Simulation summary

r2SCAN meta-GGA run on Ge diffusion along the Σ9 (221)[1-10] symmetric tilt grain boundary in fcc Cu (remark: this method missed its lab check) finished: energy change on segregation from the lowest-energy site in bulk Cu (negative if energetically favourable) = -0.24 eV